{"formula": "near-interfacial Si DB (three back bonds to C) with added H in a stack of Al2O3 on (0001)-face 4H-SiC", "case": "0.9 Å from the Al2O3/4H-SiC(0001) Si-face interface (interface 1), on the 4H-SiC side", "xc": "hybrid DFT (HSE06)", "remark": "one site in one model; a lower structure may be missing; this method missed its lab check", "binding energy (positive if bound) relative to interstitial H 4.8 Å into the 4H-SiC (Fermi level at the VBM of 4H-SiC) [eV]": 0.56, "binding energy (positive if bound) relative to interstitial H 4.8 Å into the 4H-SiC (Fermi level at mid-gap of 4H-SiC) [eV]": 3.69, "binding energy (positive if bound) relative to interstitial H 4.8 Å into the 4H-SiC (Fermi level at the CBM of 4H-SiC) [eV]": 2.04}
{"formula": "N adatom overlayer on Hf/N-terminated HfN(100)", "case": "lateral cell area: 1.03 nm²", "xc": "rev-vdW-DF2", "remark": "the surface itself rearranges; the program warned about an electronic state", "work function (3.9 per nm²) [eV]": 5.03, "mean Bader charge per adsorbate (3.9 per nm²) [e]": -1.28, "work function (10.7 per nm²) [eV]": 5.31, "mean Bader charge per adsorbate (10.7 per nm²) [e]": -1.16, "work function (11.7 per nm²) [eV]": 5.33, "mean Bader charge per adsorbate (11.7 per nm²) [e]": -1.12}
{"formula": "Os", "sg": "P6_3/mmc", "case": "substitutional Si impurity (Si_Os)", "xc": "DFT (r2SCAN)", "Bader charge of Si [e]": 0.63, "magnetic moment of Si [μB]": 0.0, "relaxation volume [Å³]": -1.1, "shortest Si-Os distance [Å]": 2.68}
{"formula": "reaction TaH3(Cp)* → TaH2(Cp)* + H* on N-terminated ε-TaN(10-11)", "xc": "harmonic transition-state theory on RPBE//rev-vdW-DF2", "log10 of the forward rate constant in s⁻¹ (200 °C)": 8.1, "log10 of the forward rate constant in s⁻¹ (300 °C)": 9.1, "log10 of the forward rate constant in s⁻¹ (400 °C)": 9.8, "log10 of the backward rate constant in s⁻¹ (300 °C, per site at unit coverages)": 4.1}